First-principles data

[HSE06] Y2Ni3TlGe4 (P-4m2, No. 115): theoretical VBM–CBM gap = 0.00 eV
[r²SCAN] YFe2Sn2 (I4/mmm, No. 139), on the lattice of YPd2Sn2: average nearest-neighbor distance = 2.786 angstrom, average distance from the Fe site to its 4 nearest neighbors = 2.616 angstrom
[PBEsol] Y5SiS4 (I4/m, No. 87): volume per atom = 21.1 Å^3/atom
[r²SCAN] Mg2Zn5S5Se2 (R3m, No. 160): volume per atom = 21.3 Å^3/atom
[HSE06] ordered CdS0.5Se0.5 (P3m1, No. 156): theoretical minimum direct energy gap = 1.449 eV
[WC] Ba2GeSe4 (P21/m) (remark: doubtful: it includes the strain energy of another functional's geometry): E_form = -1.43 eV per atom
[PBEsol] NiGe2P3 (Cm, No. 8), on the lattice of NiSi2P3: DOS within ~0.4 eV of EF = 0.254 states/eV per atom
[rev-vdW-DF2] vanadium diselenide (VSe2) (R-3m, No. 166), on the lattice of SnSe2: DOS within ~0.2 eV of EF = 1.265 states/eV per atom, spin polarization P close to the Fermi level = 83.12 %, largest single-site spin moment (m_max) = 1.453 μB